DFT results

According to ωB97M-V//r2SCAN+rVV10, SiMe3Cl adsorbed on bare amorphous InGaZnO4 (0.86 intact molecules per nm²) (remark: not checked against measurements; one small patch, and a learned potential made the glass; at best metastable, as a reacted form is lower in r2SCAN+rVV10) has an adsorption energy (negative if bound) of -1.21 eV.